Computed values

Compound	Space group	System	Functional	Remark	Result
Ir₃Ni	Pmmm	-	hybrid DFT (HSE06)	-	density of states within about 0.4 eV of the Fermi level 0.807 states/eV per atom
Nb₅Ga₃	I4/mcm	-	DFT (r2SCAN)	-	density of states within about 0.4 eV of the Fermi level 0.625 states/eV per atom
Ag₃Cu	P4/nmm	Au-for-Cu substitution (AuCu), 25% Au	hybrid DFT (HSE06)	-	density of states within about 0.4 eV of the Fermi level 0.226 states/eV per atom
Al₄NPAs₂	Pmm2	S-for-N substitution (SN), 1 in 4	DFT-PBEsol	-	density of states within about 0.4 eV of the Fermi level 0.090 states/eV per atom
RbCu₄Se₃	P4/mmm	Au-for-Cu substitution (AuCu), 1 in 16	DFT (LDA)	-	density of states within about 0.4 eV of the Fermi level 0.482 states/eV per atom
ordered Mg₀.₅Zn₀.₅La₂	P4/mmm	neutral Mg antisite on the Zn site (MgZn), 24-atom cell	hybrid DFT (HSE06)	-	density of states within about 0.4 eV of the Fermi level 0.953 states/eV per atom
A15 Nb₃Si	-	Pb-for-Si substitution (PbSi), 1 in 16	DFT-PBEsol	-	density of states within about 0.4 eV of the Fermi level 1.038 states/eV per atom
Hf₆VSb₂	P31m	neutral Hf vacancy (Vac_Hf) (14-fold site), 27-atom cell	vdW-DF2	-	density of states within about 0.4 eV of the Fermi level 0.810 states/eV per atom
Ti₈Al₃	C2/m	In-for-Al substitution (InAl) (next to 12 Ti), 1 in 9	HISS	-	density of states within about 0.4 eV of the Fermi level 0.550 states/eV per atom
Sr4Cu3Ga	Pmm2	Sn substituting for Cu (site 2 of 3), 1 in 12	hybrid DFT (HSE06)	-	density of states within about 0.4 eV of the Fermi level 0.536 states/eV per atom
NiCu₂Al	P4/mmm	In-for-Al substitution (InAl), 1 in 8	r2SCAN+SOC	-	density of states within about 0.4 eV of the Fermi level 0.410 states/eV per atom
Ca₂Cu₄GaSi₃	P-4m2	neutral Ca antisite on the Cu site (CaCu) (site 1 of 3), 30-atom cell	DFT-PBEsol	-	density of states within about 0.4 eV of the Fermi level 0.380 states/eV per atom
Hf₃TaFe₄	P4/mmm	neutral Hf antisite on the Fe site (HfFe) (14-fold site), 32-atom cell	DFT (r2SCAN)	doubtful	density of states within about 0.4 eV of the Fermi level 0.615 states/eV per atom; spin polarisation near the Fermi level 17.12 %; net spin moment of the cell 7.235 μB; largest spin moment on one atom 1.692 μB
Mg₃Si₂	P4/mbm	-	DFT (r2SCAN)	-	density of states within about 0.4 eV of the Fermi level 0.263 states/eV per atom
In₃Al₂N₄As	Cm	Ge-for-Al substitution (GeAl) (next to 1 N), 1 in 6	DFT-PBEsol	-	density of states within about 0.4 eV of the Fermi level 0.079 states/eV per atom
Sc₃Ni₇P₄	C2/m	Pt-for-Ni substitution (PtNi) (site 2 of 4), 1 in 14	DFT-PBEsol	-	density of states within about 0.4 eV of the Fermi level 0.586 states/eV per atom
VCrB₂	Amm2	-	LAK	-	density of states within about 0.4 eV of the Fermi level 0.479 states/eV per atom
hexagonal Pt₂Si	-	Al-for-Pt substitution (AlPt) (11-fold site), 8.33% Al	vdW-DF-cx	-	density of states within about 0.4 eV of the Fermi level 0.218 states/eV per atom
CaY2ZrP4	P2/m	Sc substituting for Zr, 1 in 4	hybrid DFT (HSE06)	-	density of states within about 0.4 eV of the Fermi level 0.148 states/eV per atom
Ba2TiRuO6	Cmmm	Cs substituting for Ba, 1 in 6	vdW-DF2	-	density of states within about 0.4 eV of the Fermi level 0.421 states/eV per atom; net spin moment of the cell 0.094 μB; largest spin moment on one atom 0.032 μB
HfPd2In	P4/mmm	neutral Hf vacancy, 32-atom cell	DFT-PBEsol	-	density of states within about 0.4 eV of the Fermi level 0.530 states/eV per atom
AuNbS₃	Cmcm	neutral Au vacancy (VAu), 30-atom cell	OFR2	-	density of states within about 0.4 eV of the Fermi level 0.244 states/eV per atom
CoAl₂	P4/mmm	Cd-for-Al substitution (CdAl), 1 in 16	DFT (r2SCAN)	-	density of states within about 0.4 eV of the Fermi level 0.391 states/eV per atom
CuInSn2	P4/mmm	neutral Sn-on-Cu antisite, 32-atom cell	DFT (r2SCAN)	-	density of states within about 0.4 eV of the Fermi level 0.434 states/eV per atom